Simulation summary

When the reaction Ru(tmm)(CO)3 → C7H5O3Ru* + H* (by C-H scission; Ru(tmm)(CO)3 = tricarbonyl(trimethylenemethane)ruthenium) at a full inhibitor layer of (dimethylamino)trimethylsilane (bound by SiMe3(NMe2) → SiC5H14N* + ½ H2; 2.0 per nm²) on pristine W(110) (surface cell area 1.48 nm², p = 10 Pa) is calculated with transition-state theory on rev-vdW-DF2//r²SCAN+rVV10 (remark: not checked against measurements; with estimated vibrations), the Ea(from adsorbed state, 250 °C) in the Arrhenius rate law is 0.72 eV, the log10[k(250 °C)/s⁻¹] for the adsorbed precursor state reacting is 3.4, the log10 of the reverse rate constant in s⁻¹ at 250 °C is 6.1 and the log10 of the reaction probability per surface collision at 250 °C is -12.5.
When the reaction [C6H5N]H* + Mo(NMe2)4 → [C6H5N]Mo(NMe2)3* + HNMe2 (Mo(NMe2)4 = tetrakis(dimethylamido)molybdenum) at a full inhibitor layer of aniline (bound by aniline + OH* → C6H6N* + H2O; 4.5 per nm²) on non-crystalline Al2O3 with 7.2 surface OH groups per square nanometer (surface cell area 1.11 nm², p = 10 Pa) is calculated with transition-state theory on HSE06-D3(BJ)//r²SCAN+rVV10 (remark: not checked against measurements; from a constrained structure, not a true saddle; one patch of a glass that a learned potential made; the slab has a lower form; with estimated vibrations), the Ea(from adsorbed state, 250 °C) in the Arrhenius rate law is 6.50 eV, the log10[k(250 °C)/s⁻¹] for the adsorbed precursor state reacting is -53.2 and the log10 of the reaction probability per surface collision at 250 °C is -66.1.
We ran transition-state theory on rev-vdW-DF2//r²SCAN+rVV10 on the reaction Mo(C6H6)2 → C12H11Mo* + H* (by C-H scission, on the surface's metal atoms) at a full inhibitor layer of bis(dimethylamino)dimethylsilane (bound by SiMe2(NMe2)2 → SiC4H12N* + C2H6N*; 1.1 per nm²), less one molecule per cell, on clean TiN(100) (surface cell area 1.78 nm², p = 10 Pa) (remark: not checked against measurements; its electronic state is in doubt; with estimated vibrations) and found that its Ea(from adsorbed state, 250 °C) in the Arrhenius rate law is 1.49 eV, its log10[k(250 °C)/s⁻¹] for the adsorbed precursor state reacting is -1.6 and its log10 of the reverse rate constant in s⁻¹ at 250 °C is 4.4.
We ran transition-state theory on optB88-vdW//r²SCAN+rVV10 on the reaction C2H3O2* + H2O → AcOH + OH* at a full inhibitor layer of acetic acid (bound by AcOH + OH* → C2H3O2* + H2O; 0.7 per nm²) on methylated amorphous SiO2 with 2.8 Si-CH3/nm² and 1.4 OH/nm² (model of SiOCH) (surface cell area 1.45 nm², p = 10 Pa) (remark: r2SCAN+rVV10 missed its lab check on layers' densities and losses; one patch of a glass that a learned potential made; the slab may have a lower form) and found that its Ea(from adsorbed state, 250 °C) in the Arrhenius rate law is 0.44 eV, its log10[k(250 °C)/s⁻¹] for the adsorbed precursor state reacting is 6.0, its log10 of the reverse rate constant in s⁻¹ at 250 °C is 7.1, its lg(k_des/s⁻¹) for gaseous product desorption, T = 250 °C is 12.7 and its log10 of the reaction probability per surface collision at 250 °C is -5.1.
When the reaction O-H* + MoCl5 → O-MoCl4* + HCl at a full inhibitor layer of (dimethylamino)trimethylsilane (bound by SiMe3(NMe2) + H* → SiC3H9* + C2H7N; 2.5 per nm²), less one molecule per cell, on amorphous HfO2 with 6.7 OH per nm² (1.19 nm² cell, gas at 10 Pa) is calculated with transition-state theory on r²SCAN+rVV10 (remark: not checked against measurements; from a constrained structure, not a true saddle; one patch of a glass that a learned potential made; the true top may be higher; with estimated vibrations), the Ea(from adsorbed state, 400 °C) in the Arrhenius rate law is 1.96 eV, the log10 of the first-order pre-exponential factor for reaction of the adsorbed species in s⁻¹ at 400 °C is 13.2, the log10[k(400 °C)/s⁻¹] for the adsorbed precursor state reacting is -1.5 and the log10 of the reaction probability per surface collision at 400 °C is -4.2.
We ran transition-state theory on rev-vdW-DF2//r²SCAN+rVV10 on the reaction SiMe3(NMe2) → C5H14NSi* + H* (by C-H scission, on the surface's metal atoms; SiMe3(NMe2) = (dimethylamino)trimethylsilane) on Cu(100), with half a layer of Cl in fourfold hollows (c(2×2)) (1.01 nm² cell, gas at 10 Pa) (remark: this method missed its lab check on sticking probabilities) and found that its Ea(from adsorbed state, 250 °C) in the Arrhenius rate law is 1.40 eV, its log10[k(250 °C)/s⁻¹] for the adsorbed precursor state reacting is -2.2, its log10 of the reverse rate constant in s⁻¹ at 250 °C is 5.3 and its log10 of the reaction probability per surface collision at 250 °C is -14.7.
When the reaction MoCl5 → MoCl4* + Cl* at a full inhibitor layer of 1-hexyne (bound by BuCCH → C6H9* + ½ H2; 5.9 per nm²), less one molecule per cell, on pristine Mo(110) (surface cell area 1.54 nm², p = 10 Pa) is calculated with transition-state theory on optB88-vdW//r²SCAN+rVV10 (remark: not checked against measurements; from a constrained structure, not a true saddle; the adsorbed precursor is ionized, so this holds only at about one per cell; the inhibitors move aside, over an unknown barrier; the rate leaves out the wait in a deeper state, so may be far too fast; the top may be a constrained point on the way into the layer; with estimated vibrations), the Ea(from adsorbed state, 400 °C) in the Arrhenius rate law is 0.74 eV, the log10[k(400 °C)/s⁻¹] for the adsorbed precursor state reacting is 6.6 and the log10(r_fwd / s⁻¹) per site at 400 °C, reverse reaction neglected is 2.8.
We ran transition-state theory on optB88-vdW//r²SCAN+rVV10 on the reaction Ru(cymene)(chd) → C16H21Ru* + H* (by C-H scission; Ru(cymene)(chd) = (1,3-cyclohexadiene)(p-cymene)ruthenium) at a full inhibitor layer of aniline (bound by aniline → C6H6N* + ½ H2; 1.9 per nm²), less one molecule per cell, on pristine Ru(0001) (surface cell area 1.57 nm², p = 10 Pa) (remark: not checked against measurements; a higher saddle may lie on the way; crowded by its periodic images; with estimated vibrations) and found that its Ea(from adsorbed state, 250 °C) in the Arrhenius rate law is 0.39 eV and its log10[k(250 °C)/s⁻¹] for the adsorbed precursor state reacting is 9.3.
We ran transition-state theory on optB88-vdW//r²SCAN+rVV10 on the reaction Ru(tmm)(CO)3 → Ru(tmm)(CO)2* + CO (Ru(tmm)(CO)3 = tricarbonyl(trimethylenemethane)ruthenium) at a full inhibitor layer of HCOOH (bound by HCOOH + NH2* → CHO2* + NH3; 4.3 per nm²) on amorphous Si3N4 with surface densities of 4.3 NH2 and 4.3 NH per nm² (surface cell area 1.16 nm², p = 10 Pa) (remark: not checked against measurements; an unconfirmed saddle; its edge-sharing tetrahedra may be unusually reactive; one patch of a glass that a learned potential made; the slab has a lower form; with estimated vibrations) and found that its Ea(from adsorbed state, 250 °C) in the Arrhenius rate law is 1.63 eV, its log10[k(250 °C)/s⁻¹] for the adsorbed precursor state reacting is -2.2, its log10 of the reverse rate constant in s⁻¹ at 250 °C is 7.3 and its log10 of the reaction probability per surface collision at 250 °C is -13.2.
When the reaction C4H12NOSi* + H2 → C4H13NOSi + H* at a full inhibitor layer of bis(dimethylamino)dimethylsilane (bound by SiMe2(NMe2)2 + H* → SiC4H12N* + C2H7N; 1.4 per nm²) on model native oxide of Cu: Cu2O(100), bridging OH coverage 5.6 per nm² (surface cell area 1.43 nm², p = 10 Pa) is calculated with transition-state theory on optB88-vdW//r²SCAN+rVV10 (remark: r2SCAN+rVV10 missed its lab check on layers' densities and losses), the Ea(from adsorbed state, 250 °C) in the Arrhenius rate law is 0.95 eV, the log10[k(250 °C)/s⁻¹] for the adsorbed precursor state reacting is 1.6, the log10 of the reverse rate constant in s⁻¹ at 250 °C is 12.4 and the log10 of the reaction probability per surface collision at 250 °C is -12.1.
When the reaction N-H* + MoF6 → N-MoF5* + HF on (3 NH2 + 1 NH3) per 4 top Al atoms on AlN(0001) (surface cell area 1.00 nm², p = 10 Pa) is calculated with transition-state theory on HSE06-D3(BJ)//r²SCAN+rVV10 (remark: r2SCAN+rVV10 missed its lab check on sticking probabilities; a lower path may exist; a proton moves first, over the path's highest saddle; includes a surface proton's move; other bonds change too; the polar slab has an unscreened field), the Ea(from adsorbed state, 250 °C) in the Arrhenius rate law is 0.34 eV and the log10[k(250 °C)/s⁻¹] for the adsorbed precursor state reacting is 10.1.
We ran transition-state theory on HSE06-D3(BJ)//r²SCAN+rVV10 on the reaction SiH3Me → SiH2Me* + H* (SiH3Me = methylsilane) on bare Si(100), with buckled dimers (p(2×2)) (1.18 nm² cell, gas at 10 Pa) (remark: r2SCAN+rVV10 missed its lab check on sticking probabilities; a lower path may exist) and found that its Ea(from adsorbed state, 250 °C) in the Arrhenius rate law is 0.32 eV, its log10[k(250 °C)/s⁻¹] for the adsorbed precursor state reacting is 9.2, its log10 of the reverse rate constant in s⁻¹ at 250 °C is -6.7 and its log10 of the reaction probability per surface collision at 250 °C is -0.4.